First-principles data

orthorhombic K<sub>2</sub>Au<sub>3</sub>(100) (Immm), 4.8 Å thick film / PBEsol / density of states within about 0.2 eV of the Fermi level 0.357 states/eV per atom
hexagonal MnNiAl(11-20) (P6<sub>3</sub>/mmc), 4.1 Å thick film / PBE / density of states within about 0.2 eV of the Fermi level 1.034 states/eV per atom / spin polarisation near the Fermi level -35.87 % / largest spin moment on one atom 3.326 μB
body-centered cubic Ta(110), 4.7 Å thick film / PBE / density of states within about 0.2 eV of the Fermi level 1.605 states/eV per atom
WGeSi (I4mm), (110) surface, 11.6 Å film / LDA / density of states within about 0.2 eV of the Fermi level 0.611 states/eV per atom